First-principles data

| Formula | Symmetry | Functional | Formation enthalpy [eV/atom] | lab value |
|---|---|---|---|---|
| Tl3NbS4 | I-43m | r²SCAN+rVV10 | -0.77 | - |
| Al2S3 | Cc | HSE06+D3 | -1.20 | Al2S3 (P61): formation enthalpy -724 kJ/mol (single crystal, 298 K) |
| Hf<sub>2</sub>TeS<sub>3</sub> | C2/m | r²SCAN+rVV10 | -1.58 | - |
| Ga<sub>3</sub>AlN<sub>4</sub> | Pmn2<sub>1</sub> | r2SCAN | -0.90 | - |
| Sc<sub>3</sub>N<sub>2</sub>S | P6<sub>3</sub>/mmc | r2SCAN | -2.14 | - |
| Ga<sub>2</sub>V<sub>4</sub>O<sub>9</sub> | P-3c1 | HSE06 | -2.47 | - |
| Cu<sub>2</sub>SiSe<sub>3</sub> | Cc | r2SCAN | -0.34 | - |
| MoSi<sub>7</sub>Se<sub>8</sub>S<sub>7</sub>Cl | P1 | r²SCAN+rVV10 | -0.58 | - |
| Sc<sub>2</sub>Hf<sub>5</sub>NbN<sub>8</sub> | P6<sub>3</sub>/mmc | r2SCAN | -1.94 | - |
| Mg2Pd5Te | Pbam | r2SCAN | -0.56 | - |
| Ta<sub>3</sub>B<sub>2</sub>C<sub>2</sub> | R-3m | r2SCAN | -0.69 | - |
| FeNiBeSi | F-43m | r2SCAN | -0.39 | - |